MACE-MPA-0 (machine-learned potential) run on BaBe2P2 in I4/mmm finished: wavenumber of the lowest-lying optical phonon at the Brillouin zone centre (negative if imaginary) = 108.0 cm-1
HISS run on Ga4AlAs3N2 in C2 finished: wavenumber of the lowest-lying optical phonon at the Brillouin zone centre (negative if imaginary) = 117.7 cm-1
HSE06 hybrid DFT run on cubic perovskite BaRuO3 in Pm-3m (remark: doubtful) finished: wavenumber of the lowest-lying optical phonon at the Brillouin zone centre (negative if imaginary) = 144.9 cm-1
r2SCAN meta-GGA run on Nb5Cu in Cmmm finished: wavenumber of the lowest-lying optical phonon at the Brillouin zone centre (negative if imaginary) = 112.7 cm-1
DFT-LDA run on AgCd2AlSe4 in I-42m finished: wavenumber of the lowest-lying optical phonon at the Brillouin zone centre (negative if imaginary) = 35.53 cm-1
PET-OMat-S (machine-learned potential) run on LiBTiO4 in I-4 finished: wavenumber of the lowest-lying optical phonon at the Brillouin zone centre (negative if imaginary) = 205.9 cm-1, mean κ_lat (T = 300 K) = 5.600 W m⁻¹ K⁻¹, 300 K lattice thermal conductivity (LTC) transverse to the c axis = 5.698 W m⁻¹ K⁻¹, c-axis lattice thermal conductivity at 300 K = 5.402 W m⁻¹ K⁻¹, κl,avg (300 K, no isotope scattering) = 5.657 W m⁻¹ K⁻¹
PET-OMat-S (machine-learned potential) run on Y2PdAuAl4 in Amm2 finished: wavenumber of the lowest-lying optical phonon at the Brillouin zone centre (negative if imaginary) = 87.25 cm-1
r2SCAN meta-GGA run on YScAu2Ge2 in P3m1 finished: wavenumber of the lowest-lying optical phonon at the Brillouin zone centre (negative if imaginary) = 68.58 cm-1
HSE06 hybrid DFT run on InGa3P3Sb in Pm, +6.75% shear, axes [010] and [100] finished: wavenumber of the lowest-lying optical phonon at the Brillouin zone centre (negative if imaginary) = 51.52 cm-1
HSE06 hybrid DFT run on K2YBiS4 in P2/m, +1.5% strain applied along the [100] axis finished: wavenumber of the lowest-lying optical phonon at the Brillouin zone centre (negative if imaginary) = 48.47 cm-1
HSE06 hybrid DFT run on hcp Fe in P63/mmc, +1.5% biaxial strain in the (11-20) plane finished: wavenumber of the lowest-lying optical phonon at the Brillouin zone centre (negative if imaginary) = 253.3 cm-1
r2SCAN meta-GGA run on Y2Ni2Te in P-6m2, +2% biaxial strain in the (0001) plane finished: wavenumber of the lowest-lying optical phonon at the Brillouin zone centre (negative if imaginary) = 78.22 cm-1
PET-MAD-S 1.6 (machine-learned potential) run on In3GaAlP5 in R3m finished: wavenumber of the lowest-lying optical phonon at the Brillouin zone centre (negative if imaginary) = 43.17 cm-1
HSE06 hybrid DFT run on Nb2Pd in P4/nmm, external pressure of 2 GPa finished: wavenumber of the lowest-lying optical phonon at the Brillouin zone centre (negative if imaginary) = 72.40 cm-1
GGA-PBEsol run on Sc6TaSbO2 in Fm-3m finished: wavenumber of the lowest-lying optical phonon at the Brillouin zone centre (negative if imaginary) = 75.73 cm-1
DFT-LDA run on W2SiP in P4mm finished: wavenumber of the lowest-lying optical phonon at the Brillouin zone centre (negative if imaginary) = 156.5 cm-1
GGA-PBEsol run on TiRuW2N4 in Amm2 finished: wavenumber of the lowest-lying optical phonon at the Brillouin zone centre (negative if imaginary) = -109.3 cm-1
MACE-MPA-0 (machine-learned potential) run on TiRuGe in P-62m (remark: doubtful: it relaxed to a cell whose proportions differ from the given one's by over 8%) finished: wavenumber of the lowest-lying optical phonon at the Brillouin zone centre (negative if imaginary) = 78.01 cm-1
r2SCAN meta-GGA run on Si in C2/m finished: wavenumber of the lowest-lying optical phonon at the Brillouin zone centre (negative if imaginary) = 99.44 cm-1, mean κ_lat (T = 300 K) = 64.27 W m⁻¹ K⁻¹, κl,avg (300 K, no isotope scattering) = 66.93 W m⁻¹ K⁻¹; vs lab value: Si (diamond, Fd-3m): thermal conductivity = 1.5 W/(cm K), or 150 W/(m K)
MACE-MPA-0 (machine-learned potential) run on Sc3TaO in Pm-3m finished: wavenumber of the lowest-lying optical phonon at the Brillouin zone centre (negative if imaginary) = 88.02 cm-1
r2SCAN meta-GGA run on In2Al3As5 in Imm2 finished: wavenumber of the lowest-lying optical phonon at the Brillouin zone centre (negative if imaginary) = 52.83 cm-1, mean κ_lat (T = 300 K) = 20.10 W m⁻¹ K⁻¹, κl,avg (300 K, no isotope scattering) = 20.14 W m⁻¹ K⁻¹
HSE06 hybrid DFT run on Bi2S2Te in I4/mmm finished: wavenumber of the lowest-lying optical phonon at the Brillouin zone centre (negative if imaginary) = -64.02 cm-1
PET-OMat-S+D3(BJ) (machine-learned potential) run on Ag2HfI6 in R-3 finished: wavenumber of the lowest-lying optical phonon at the Brillouin zone centre (negative if imaginary) = 15.58 cm-1
MACE-MPA-0 (machine-learned potential) run on CaGeS2 in Pm finished: wavenumber of the lowest-lying optical phonon at the Brillouin zone centre (negative if imaginary) = 38.76 cm-1
PET-OMAD-S (machine-learned potential) run on BaCaZn in P4/nmm finished: wavenumber of the lowest-lying optical phonon at the Brillouin zone centre (negative if imaginary) = 32.28 cm-1
GGA-PBEsol run on LiHfIrSi in F-43m finished: wavenumber of the lowest-lying optical phonon at the Brillouin zone centre (negative if imaginary) = 174.9 cm-1, average high-frequency dielectric constant = 15.68, n_avg (long-wavelength limit, mean over directions) = 3.959, Δn (ne − no) = 0.000
GGA-PBEsol run on HgCu2Bi in Pmmn finished: wavenumber of the lowest-lying optical phonon at the Brillouin zone centre (negative if imaginary) = 31.54 cm-1
vdW-DF-cx run on RbBrF2 in R-3m, (0001) plane strained biaxially by -2.25%, remaining dimensions unchanged finished: wavenumber of the lowest-lying optical phonon at the Brillouin zone centre (negative if imaginary) = 90.31 cm-1
DFT-LDA run on Ba2SeF2 in I4/mmm finished: wavenumber of the lowest-lying optical phonon at the Brillouin zone centre (negative if imaginary) = 79.97 cm-1
PET-OMAD-S (machine-learned potential) run on BaAg2Si2 in I4/mmm finished: wavenumber of the lowest-lying optical phonon at the Brillouin zone centre (negative if imaginary) = 71.08 cm-1
GGA-PBEsol run on Bi12SnO20 in I23, -3.6% strain applied along the [111] axis finished: wavenumber of the lowest-lying optical phonon at the Brillouin zone centre (negative if imaginary) = 44.87 cm-1
r2SCAN meta-GGA run on Zr2Ir in I4/mcm, +1.5% shear, axes [100] and [001] finished: wavenumber of the lowest-lying optical phonon at the Brillouin zone centre (negative if imaginary) = 83.58 cm-1